Computed values

the Σ99 (557)[1-10] symmetric tilt grain boundary in diamond-cubic Si
functional: DFT-HSE06
remark: not checked against measurements; a lower structure may exist; may depend on the cell's size
E_GB: 0.476 J m⁻²